rhombohedral ordered Ge0.5Si2.5N4 in R-3m, at 1.5 GPa
functional: DFT (PBE)
volume: 9 Å³/atom

B2 ruthenium monosilicide
functional: DFT (PBE)
shear modulus (Hill average): 103.7 GPa
Young's modulus (Hill average): 273.8 GPa
elastic constant C11: 496.8 GPa
elastic constant C12: 131.5 GPa
elastic constant C44: 69.70 GPa
Poisson's ratio (Hill average): 0.320

orthorhombic Ta2NbWO8 in Imm2
functional: DFT (PBEsol)
formation energy: -2.5 eV/atom

CdCrTe2 in Cm
functional: DFT (PBEsol)
remark: not the ground state
density of states within about 0.4 eV of the Fermi level: 0.557 states/eV per atom
largest spin moment on one atom: 3.496 μB